[r2SCAN] Ag₂Cu (space group P4/mmm, tetragonal), neutral nitrogen interstitial defect, 24-atom supercell: electronic density of states near the Fermi level (within about 0.4 eV) = 0.297 states/eV per atom
[HSE06] ScFeC₂ (space group P4/nmm, tetragonal), molybdenum dopant on an iron site, 1 out of 8: electronic density of states near the Fermi level (within about 0.4 eV) = 0.264 states/eV per atom, spin polarization near the Fermi level = -12.12 %, net μ_spin per cell = 11.07 μB, largest on-site spin moment = 2.221 μB
[vdW-DF-cx] MoIr2Rh (space group Cmcm), Ni substituting for Rh, 1 in 8: electronic density of states near the Fermi level (within about 0.4 eV) = 0.742 states/eV per atom
[HSE12] Ti5Si3 (space group P63/mcm), Li substituting for Ti (15-fold site), 1 in 20: electronic density of states near the Fermi level (within about 0.4 eV) = 0.340 states/eV per atom
[optB88-vdW] Hf₆CN (space group P3̄1c, trigonal), neutral hydrogen interstitial defect, 32-atom supercell: electronic density of states near the Fermi level (within about 0.4 eV) = 0.695 states/eV per atom
[PBEsol] VMo₆ (space group R3̄m, rhombohedral), neutral vanadium monovacancy, 28-atom supercell: electronic density of states near the Fermi level (within about 0.4 eV) = 0.655 states/eV per atom
[HSE12s] Ta3V8Au (space group P3m1): electronic density of states near the Fermi level (within about 0.4 eV) = 0.703 states/eV per atom
[PBEsol] InB₄Sb₅ (space group Cm, monoclinic): electronic density of states near the Fermi level (within about 0.4 eV) = 0.157 states/eV per atom
[HSE06] NbMo₃S₂Se₆ (space group P3m1, trigonal), neutral molybdenum self-interstitial, 36-atom supercell: electronic density of states near the Fermi level (within about 0.4 eV) = 0.156 states/eV per atom
[HISS] AlPtPd2 (space group C2/m): electronic density of states near the Fermi level (within about 0.4 eV) = 0.479 states/eV per atom
[r2SCAN] IrPt₂Al₃ (space group I4/mmm, tetragonal): electronic density of states near the Fermi level (within about 0.4 eV) = 0.210 states/eV per atom
[PBEsol] Zr3Ti3GaSb2 (space group P-62m), neutral Zr vacancy, 27-atom cell: electronic density of states near the Fermi level (within about 0.4 eV) = 0.776 states/eV per atom
[rVV10] Hf₃Si (space group I4̄, tetragonal): electronic density of states near the Fermi level (within about 0.4 eV) = 0.883 states/eV per atom
[vdW-DF3-opt1] Ti₃C₂Si MAX phase: electronic density of states near the Fermi level (within about 0.4 eV) = 0.308 states/eV per atom
[PBEsol] Mo₈Co₅Ir₃ (space group Fmm2, orthorhombic): electronic density of states near the Fermi level (within about 0.4 eV) = 0.897 states/eV per atom, energy of mixing ΔE_mix (reference states: MoIr and MoCo, both in space group Pmma) = 15.02 meV atom⁻¹
[HSE06] Ti5Co6Ni (space group C2/m), neutral Co-on-Ti antisite (site 1 of 3), 24-atom cell: electronic density of states near the Fermi level (within about 0.4 eV) = 0.292 states/eV per atom, spin polarization near the Fermi level = 47.07 %, net μ_spin per cell = 13.24 μB, largest on-site spin moment = 2.272 μB
[r2SCAN+SOC] BaGa₂Ge₂ (space group Cmcm, orthorhombic), neutral barium monovacancy, 30-atom supercell: electronic density of states near the Fermi level (within about 0.4 eV) = 0.210 states/eV per atom
[OFR2] NbCoAl₅ (space group P4/mmm, tetragonal): electronic density of states near the Fermi level (within about 0.4 eV) = 0.478 states/eV per atom
[PBEsol] YNb₂Pd₉ (space group I4/mmm, tetragonal), neutral yttrium on the palladium site (site 3 of 4), 24-atom supercell: electronic density of states near the Fermi level (within about 0.4 eV) = 0.499 states/eV per atom
[HSE12s] Mg2IrSi2 (space group P4/mbm): electronic density of states near the Fermi level (within about 0.4 eV) = 0.138 states/eV per atom
[HSE06] SiSn (space group P2/m, monoclinic): electronic density of states near the Fermi level (within about 0.4 eV) = 0.068 states/eV per atom
[r2SCAN+SOC] Sc5Si2Te2 (space group Cmce): electronic density of states near the Fermi level (within about 0.4 eV) = 0.800 states/eV per atom
[r2SCAN] Pt₇Cu (space group Fm3̄m, cubic): electronic density of states near the Fermi level (within about 0.4 eV) = 1.119 states/eV per atom
[r2SCAN] anti-CdI2-type Ti₂O (space group P3̄m1, trigonal), phosphorus dopant on an oxygen site, 1 out of 9: electronic density of states near the Fermi level (within about 0.4 eV) = 0.416 states/eV per atom